First-principles data

monoclinic La3Ga4Ge2 in C2/m
functional: r2SCAN
shear modulus G: 56.1 GPa
Young's modulus E: 133 GPa
Poisson's ratio (μ): 0.19
mass per unit volume: 6.59 g/cm3
bulk modulus −V(∂P/∂V): 68.7 GPa
universal anisotropy index A^U: 0.56